First-principles data

SevenNet-l3i5+D3(BJ) (machine-learned potential) run on Cu2SnGeO6 (R3) finished: shear modulus (Hill average) = 47.34 GPa, Young's modulus (Hill average) = 131.2 GPa, elastic constant C11 = 288.6 GPa, elastic constant C12 = 175.8 GPa, elastic constant C13 = 138.2 GPa, elastic constant C33 = 249.3 GPa
GGA-PBEsol run on KBaZrNbO6 (F-43m), -0.8% biaxial strain in the (001) plane finished: mean electron effective mass = 0.47 m_e
PET-MAD-S 1.6 (machine-learned potential) run on TiPtSi (Pnma), -3% biaxial strain in the (001) plane finished: lowest optical phonon at the zone centre (negative if imaginary) = 79.11 cm⁻¹
MACE-MPA-0 (machine-learned potential) run on BaPb2Sn3O9 (P4/mmm) (remark: without LO-TO splitting) finished: highest zone-center phonon frequency = 681 cm-1
GGA-PBE run on cubic sodium tungsten bronze Na3W4O12 (Im-3m) finished: density of states within about 0.4 eV of the Fermi level = 0.173 states/eV per atom
PBE0 run on Ba2TiSnO6 (Amm2) finished: calculated smallest direct gap = 4.895 eV
PBE+D3(BJ) run on K6O2BrI (P4/mmm) finished: formation energy = -1.46 eV/atom
PBEsol+D3(BJ) run on In2GaAlN4 (P1), P1 order with 67% unlike pairs (remark: doubtful: it includes the strain energy of another functional's geometry) finished: formation energy = -0.62 eV/atom